First-principles data

Mn2Sc3AlO8 in #212 | r2SCANh | calculated least direct gap 4.26 eV | density 4.10 g/cm³ | energy above competing phases 18 meV/atom
orthorhombic perovskite neodymium cobalt oxide | HSE06 (remark: 4f levels left out) | calculated least direct gap 2.91 eV
ordered Ga0.5Al0.5Te in #187 | HSE06 | calculated least direct gap 1.68 eV | calculated band gap with spin-orbit coupling 0.98 eV
Li2HgGeTe4 in #121 | HSE06 | calculated least direct gap 1.25 eV
Ag2HgSiS4 in Pc | HSE06 | calculated least direct gap 2.07 eV | calculated band gap with spin-orbit coupling 2.04 eV
weberite-type Y3TaO7 in #20 | r2SCANh | calculated least direct gap 5.24 eV | calculated band gap with spin-orbit coupling 4.92 eV | density 6.39 g/cm³ | energy above competing phases -14 meV/atom
Ga3AsS3 in Pmn21 | HSE06 | calculated least direct gap 2.68 eV | calculated band gap with spin-orbit coupling 2.52 eV
AgCuZnSiTe4 in Pc | HSE06 | calculated least direct gap 1.74 eV | calculated band gap with spin-orbit coupling 1.52 eV | density 5.65 g/cm³ | energy above competing phases -12 meV/atom